* Hf2CrN3 (Immm): PBEsol bulk modulus 263 GPa
* AuCa2Ge2 (C2/m), Sr atom occupying a Ca lattice site (Sr_Ca) (11-fold site), 1/12 substitution: PBEsol density of states within about 0.4 eV of the Fermi level 0.311 states/eV per atom
* CoHfInPt (R3m), neutral In vacancy (V_In), supercell size: 32 atoms: HSE06 density of states within about 0.4 eV of the Fermi level 0.298 states/eV per atom, spin polarisation near the Fermi level 2.45 %, net spin moment of the cell 1.105 μB, largest spin moment on one atom 1.903 μB
* Fe3Ir(0001) surface (R-3m), 3.4 Å thick layer: HSE06 density of states within about 0.2 eV of the Fermi level 0.347 states/eV per atom, spin polarisation near the Fermi level -11.16 %, largest spin moment on one atom 3.321 μB
* Bi5S7 (C2/m), neutral S vacancy (V_S) (site 2 of 4), 36-atom cell, S-rich growth conditions: LDA (remark: doubtful: it includes the strain energy of another functional's geometry) defect formation energy 1.24 eV
* AlBaHSn(11-20) surface (P3m1), 9.1 Å thick layer: PBEsol surface energy 0.82 J/m²
* CuGa3In (P2_1/m): PBEsol volume 17.6 Å³ per atom
* RbKCl2 (Fm-3m): PBEsol+D3 mean electron mass 0.40 electron masses
* Ni2ScSi (P6_3/mmc), neutral Ni-on-Si antisite defect (Ni_Si), supercell size: 32 atoms: r2SCAN+rVV10 density of states within about 0.4 eV of the Fermi level 0.554 states/eV per atom
* Mg6CuZn (I4/mmm), (100) surface, 6.6 Å film: r2SCAN density of states within about 0.2 eV of the Fermi level 0.388 states/eV per atom
* AlLaO8Ta2 (Cm), neutral Al vacancy (V_Al), vs. pure elements, 48 atoms/cell: HSE06 defect formation energy 9.59 eV
* Ba4Br2ClCu2IO4 (Amm2): r2SCAN density 5.299 g/cm³, mean distance to the nearest neighbour 2.590 Å, lattice constant a 5.805 Å, lattice constant b 5.806 Å, lattice constant c 19.76 Å, mean distance from Cl to its 5 nearest neighbours 3.111 Å